Calculated properties

HSE06 gives a Pm dopant on a Zn site in Zn4P6ON12 (I-43m) (remark: further charges may be stable; 4f levels left out) a charge-state transition level (+/0) referenced to the VBM of 4.17 eV and a charge-state transition level (+/0) under the CBM of 0.47 eV.
HSE06 predicts that a Zr dopant on an Y site in Y2Se3 (Fddd) (Wyckoff site 16g, x = 0.12, y = 0.12, z = 0.04) (remark: further charges may be stable) has a charge-state transition level (+/0) referenced to the VBM of 1.90 eV and a charge-state transition level (+/0) under the CBM of 0.17 eV.
DD-RSH-CAM gives P vacancy in Be2Sn2As3P (C2) a charge-state transition level (+/0) referenced to the VBM of 0.55 eV, a charge-state transition level (+/0) under the CBM of 0.83 eV, a charge-state transition level (0/-) referenced to the VBM of 0.87 eV and a charge-state transition level (0/-) under the CBM of 0.51 eV.
r²SCAN+rVV10 gives the (001) surface of Nd2BiN (P4/nmm) (top layer Nd, then Bi) a mean of the two principal surface stresses (tension positive) of 0.6 N/m.
r²SCAN predicts that the (103) surface of LaScGe (I4/mmm) (top layer a half layer of Sc, then Ge) has a specific surface energy of 1.21 J m⁻².
r²SCAN predicts that the (211) surface of Ir3Si7 (Im-3m) (ending in half a plane of Si over 2 Si) has a mean of the two principal surface stresses (tension positive) of 0.2 N/m.
r²SCAN with HSE06 band edges predicts that a Tb dopant on a Sr site in Sr2ZrO4 (Pbam) (remark: further charges may be stable) has a zero-phonon line for hole capture in charge state 0 of 4.61 eV, a relaxation energy for hole capture in charge state 0 of 1.05 eV, a mean phonon energy ħω for hole capture at q = 0 of 58 meV, a Huang–Rhys factor (lower bound) for hole capture in the 0 charge state of 18.2, a classical barrier ΔE_b for non-radiative hole capture in the 0 charge state of 3.02 eV and an emission peak energy for radiative hole capture in charge state 0 of 3.56 eV.
HSE06 predicts that Nb on Ti's site in dolomite-type BaTi(BO3)2 (R-3) (remark: further charges may be stable; The perfect crystal gains by a distortion that a defect or a carrier set off in another calculation, so it is probably unstable at 0 K, and these numbers are for the undistorted form) has a charge-state transition level (+/0) referenced to the VBM of 3.47 eV and a charge-state transition level (+/0) under the CBM of 0.77 eV.
r²SCAN+rVV10 with HSE06 band edges predicts that a Li dopant on a Cd site in AgCuCdGeSe4 (I-4) (at the chemical potential limit most favorable to the defect) has a formation energy at the VBM for charge state 0 of 0.70 eV and a formation energy at the VBM for charge state -1 of 0.76 eV.
r²SCAN+rVV10 predicts that AgSbCl6 (C2/m) has a monolayer electron affinity of 5.69 eV, a vertical distance between the top and bottom atoms of a layer of 3.43 Å, a center-to-center distance between adjacent layers in the bulk of 5.33 Å and a nearest atom-pair distance across the interlayer gap of 3.63 Å.
r²SCAN with HSE06 band edges gives O vacancy in Bi3NbO7 (P-1) (site 2i at 0.28 0.04 0.43, in the growth that favours it most) (remark: further charges may be stable; By its imaginary polar vibration the perfect crystal would distort at 0 K, and these numbers are for the undistorted form) a formation energy at the VBM for charge state +2 of -3.35 eV, a formation energy at the VBM for charge state +1 of -0.43 eV and a formation energy at the VBM for charge state 0 of 2.05 eV.
r²SCAN gives interstitial Sn diffusion in zinc-blende BAs (q=0) (remark: this method missed its lab check) an activation energy for 3D migration of 2.75 eV.
r²SCAN+rVV10 with HSE06 band edges gives an As antisite on the Sb site in Ga4Sb3As (I-42m) (Wyckoff position 4d (0, 0.5, 0.25), growth conditions most favorable for the defect) a defect formation energy with E_F halfway between the VBM and CBM of 0.06 eV.
HSE06 predicts that Cr on Sn's site in Ag2CdSnS4 (Pc) has a charge-state transition level (0/-) referenced to the VBM of 1.12 eV and a charge-state transition level (0/-) under the CBM of 0.46 eV.
r²SCAN predicts that the (0001) surface of YbRu3B2 (P6/mmm) (top layer a half layer of YbB2, then 3 Ru) has a perpendicular relaxation of the outermost ytterbium atoms away from the slab's central plane of 0.12 Å and a perpendicular relaxation of the outermost boron atoms away from the slab's central plane of -0.24 Å.
r²SCAN+rVV10 with HSE06 band edges gives a Fe dopant on a K site in cubic CsK2Sb (at the chemical potential limit most favorable to the defect) a defect formation energy with E_F halfway between the VBM and CBM of 2.67 eV.
r²SCAN gives the (102) surface of ScZrIn2 (P4/mmm) (top layer ScZrIn2, then ScZrIn2) an electron work function of 4.03 eV.
r²SCAN predicts that Zn4Se3S (R3m) has a formation energy of -0.87 eV per atom.
r²SCAN+rVV10 with HSE06 band edges gives interstitial H in NbSe2Cl2 (P-1) an unpaired electron number in the q = +1 state of 0.00, an unpaired electron number in the q = 0 state of 1 and an unpaired electron number in the q = -1 state of 0.00.
HSE06 predicts that a Mg dopant on a Nd site in KNdS2 (R-3m) (remark: further charges may be stable; 4f levels left out) has a charge-state transition level (+/-) referenced to the VBM of 0.89 eV and a charge-state transition level (+/-) under the CBM of 2.23 eV.
r²SCAN+rVV10 predicts that Cu2In2Te3S (C2) has a cell volume per atom of 27.4 Å^3/atom.
r²SCAN+rVV10 predicts that the (100) surface of La3Te4 (I-43d) (top layer a half layer of Te, then La and, on the other side, top layer a half layer of Te, then 2 La) has an average surface energy of 0.68 J m⁻² and a mean tensile surface stress τ (in-plane average) of 0.5 N/m.
HSE06 predicts that the (111) surface of BaSr3S4 (P4/mmm) (top layer SrS, then SrS and SrS, from the bulk band edges) has a valence band maximum below the vacuum level of 5.16 eV.
HSE06 gives the (010) surface of BiPO4 (P21/m) (ending in O over BiPO2, from the bulk band edges) a valence band maximum below the vacuum level of 8.37 eV.
r²SCAN predicts that the (001) surface of Zr8C2N3 (C2/m) (top layer a half layer of N, then Zr) has a perpendicular relaxation of the outermost nitrogen atoms away from the slab's central plane of -0.57 Å.
r²SCAN gives a statistically disordered mixed crystal of AlxB1−xN (x = 0.633) (P63mc) a mean first-shell distance R for Al–N pairs of 1.86 Å and a mean first-shell distance R for B–N pairs of 1.65 Å.
r²SCAN with HSE06 band edges gives a Mg dopant on a Na site in Na4GeO4 (P-1) (on the 2i (0.26, 0.24, 0.01) site) a charge-state transition level (+/0) referenced to the VBM of 4.51 eV and a charge-state transition level (+/0) under the CBM of 0.15 eV.
r²SCAN predicts that interstitial Hf diffusion in AlN (q=+4) (remark: In r2SCAN a form with the displaced host atom further from the guest, or the host further rearranged, lies up to 0.6 eV below the lowest compact form) has a migration energy barrier E_m parallel to the (0 0 1) plane of 1.80 eV and an upper-bound migration barrier for 3D percolation of 2.32 eV.
r²SCAN predicts that the (001) surface of VRhAs (Pnma) (top layer V, then As) has a specific surface energy of 1.80 J m⁻².
HSE06 gives a Gd dopant on a Cu site in chalcopyrite CuAlS2 (I-42d) (remark: 4f levels left out) a charge-state transition level (2+/+) referenced to the VBM of 1.81 eV, a charge-state transition level (2+/+) under the CBM of 1.35 eV, a charge-state transition level (+/0) referenced to the VBM of 1.88 eV, a charge-state transition level (+/0) under the CBM of 1.28 eV, a charge-state transition level (0/-) referenced to the VBM of 2.82 eV and a charge-state transition level (0/-) under the CBM of 0.33 eV.
r²SCAN predicts that the (001) surface of UCr5P3 (P21/m) (top layer U, then Cr) has an electron work function of 2.88 eV.
r²SCAN predicts that the (011) surface of Fe5CoAl6 (P2/m) (top layer a half layer of Co, then Al) has a perpendicular relaxation of the outermost cobalt atoms away from the slab's central plane of -0.40 Å.